Computed values

Crystal; Symmetry; Case; Theory; Remark; Result
lanthanum rhodium zinc silicide (LaRh2ZnSi); P4/nmm; -; r2SCAN-L; -; mean density of states in a window of roughly ±0.4 eV centred on EF 0.450 states/eV per atom
ordered InP0.875As0.125; Pmmm; neutral P-site vacancy (V_{P}) (site 3 of 4), 32-atom supercell; r²SCAN; -; mean density of states in a window of roughly ±0.4 eV centred on EF 0.323 states/eV per atom
IrB3; P-6m2; -; GGA-PBEsol; -; mean density of states in a window of roughly ±0.4 eV centred on EF 0.433 states/eV per atom
zirconium nickel silicide (ZrNi2Si2); I4/mmm; -; r2SCAN+rVV10; -; mean density of states in a window of roughly ±0.4 eV centred on EF 0.576 states/eV per atom
Hf-Co-Au compound Hf5Co2Au; I4/mcm; neutral Hf self-interstitial (Hf_{i}), 32-atom supercell; GGA-PBEsol; -; mean density of states in a window of roughly ±0.4 eV centred on EF 0.922 states/eV per atom
lithium tantalum nitride (Li2Ta3N5); C2/m; -; MS-B86bl; -; mean density of states in a window of roughly ±0.4 eV centred on EF 0.169 states/eV per atom
Co-Ag-Al compound Co2AgAl2; R3m; -; r²SCAN; doubtful: the run may have ended in a false, metastable or unconverged electronic or spin state; "mean density of states in a window of roughly ±0.4 eV centred on EF 0.591 states/eV per atom; spin polarisation near the Fermi level -43.00 %"
A15 AlMo3; -; Mo-site Bi (Bi_{Mo}), 16.7% Bi doping; MS2; -; mean density of states in a window of roughly ±0.4 eV centred on EF 0.760 states/eV per atom
VPd3; Pm-3m; La substituting for V, 1 in 8; HSE; doubtful: the run may have ended in a false, metastable or unconverged electronic or spin state; "mean density of states in a window of roughly ±0.4 eV centred on EF 0.560 states/eV per atom; spin polarisation near the Fermi level 32.01 %; total magnetization of the cell 14.23 μ_B; largest local magnetic moment (spin contribution) 2.324 μ_B"
Ta-Mn-Ni compound TaMnNi14; P4/mmm; -; vdW-DF2; -; "mean density of states in a window of roughly ±0.4 eV centred on EF 1.339 states/eV per atom; spin polarisation near the Fermi level -29.68 %; largest local magnetic moment (spin contribution) 3.150 μ_B"
Ca-Ag-Ga-Sn compound Ca2AgGa6Sn; P-4m2; -; TASK; -; mean density of states in a window of roughly ±0.4 eV centred on EF 0.188 states/eV per atom
HfPd2Ag; P4/mmm; -; r²SCAN; -; mean density of states in a window of roughly ±0.4 eV centred on EF 0.329 states/eV per atom
Y3Pt2Au3; P31m; -; rVV10; -; mean density of states in a window of roughly ±0.4 eV centred on EF 0.566 states/eV per atom
SnTi4N2O; Amm2; -; HSE; -; mean density of states in a window of roughly ±0.4 eV centred on EF 0.398 states/eV per atom
palladium copper selenide (PdCu2Se4); Imma; neutral Se on the Pd site (Se_{Pd}), 28-atom supercell; r²SCAN; -; mean density of states in a window of roughly ±0.4 eV centred on EF 0.600 states/eV per atom
cesium fluoride (CsF2); I4/mmm; -; HISS+SOC; -; mean density of states in a window of roughly ±0.4 eV centred on EF 0.360 states/eV per atom